We ran r2SCAN on a neutral Bi-on-Pd antisite (site 1 of 3) in Pd8In2Bi (space group P4/mmm) (33-atom cell) and found that its near-Fermi-level density of states (DOS, window half-width ≈ 0.4 eV) is 0.293 states/eV per atom. When In6P2As3Sb (space group P2/m) is calculated with r2SCAN, the near-Fermi-level density of states (DOS, window half-width ≈ 0.4 eV) is 0.437 states/eV per atom. When TiTaGe (space group I4/mmm) is calculated with HSE06, the near-Fermi-level density of states (DOS, window half-width ≈ 0.4 eV) is 0.417 states/eV per atom. When CaSn2 (space group R-3m) is calculated with PBEsol, the near-Fermi-level density of states (DOS, window half-width ≈ 0.4 eV) is 0.221 states/eV per atom. When S substituting for B in Pt3B (space group P6322) (1 in 6) is calculated with r2SCAN, the near-Fermi-level density of states (DOS, window half-width ≈ 0.4 eV) is 0.475 states/eV per atom. When v_{Al}^0 (site 2 of 3) in WAl3 (space group Pmm2) (32-atom supercell) is calculated with HISS, the near-Fermi-level density of states (DOS, window half-width ≈ 0.4 eV) is 0.237 states/eV per atom. We ran PBEsol on NpS (space group Fm-3m) and found that its near-Fermi-level density of states (DOS, window half-width ≈ 0.4 eV) is 2.814 states/eV per atom, its spin polarisation near the Fermi level is 78.96 %, its polycrystalline shear modulus in the Voigt-Reuss-Hill approximation is 54.98 GPa, its Hill Young's modulus E_H is 140.8 GPa, its c11 is 308.0 GPa and its c12 is 6.40 GPa. When delta-AuSn (space group P63/mmc) is calculated with HSE06, the near-Fermi-level density of states (DOS, window half-width ≈ 0.4 eV) is 0.301 states/eV per atom.